Computed values

formula, space group, system, functional, remark, result
InBPSb, No. 25, -, PBE, -, E_form 0.2 eV atom⁻¹
In3GaN3As, No. 38, "+3% shear, axes [001] and [100]", PBEsol, -, strain energy 2.567 meV per atom; σ_shear 1.612 GPa
CdPbSSe, No. 25, -, LDA, -, lowest zone-center optical phonon frequency (negative if imaginary) 26.15 1/cm
CaPbO2, No. 51, -, MACE-MPA-0 (machine-learned potential), without LO-TO splitting, highest phonon wavenumber at q = 0 (without LO–TO splitting) 295 1/cm
Ba3Cd3SiGe2, No. 155, -, SevenNet-0 (machine-learned potential), -, bulk modulus B_0 41 GPa
TiNbCuRuAl4, No. 115, -, PBE, -, density of states N(E) averaged over approximately E_F ± 0.4 eV 0.649 states/eV per atom
Si3Ge3P8, No. 6, -, WC, -, density of states N(E) averaged over approximately E_F ± 0.4 eV 0.215 states/eV per atom
In6GaP7, No. 160, -, GFN1-xTB (tight binding), without LO-TO splitting, highest phonon wavenumber at q = 0 (without LO–TO splitting) 362 1/cm
Pb3ZrHf2O9, No. 65, -, LAK, doubtful, m_e* 0.31 m0
GaAl4P3As2, No. 44, -, PBE, doubtful, m_e* 0.35 m0
CrNbN2, No. 166, under 20 GPa, PBEsol, -, volume strain ε_V -5.716 %
InSc2AlN4, No. 115, -, LDA, -, reciprocal of the direction-averaged inverse hole effective mass 5.761 m0